We ran HSE06 on an Ag atom occupying a Co lattice site (next to 8 Fe and 4 Pt) in Fe6Co3Pt4Ni3 (Cmmm) (1/6 substitution) (remark: doubtful: the cells may be in different spin or electronic states, so their differences needn't come from the stated change) and found that its mean density of states in a window of roughly ±0.4 eV centred on EF is 0.281 states/eV per atom, its DOS spin polarization near EF is -42.85 % and its net spin magnetic moment per cell is 57.34 Bohr magnetons.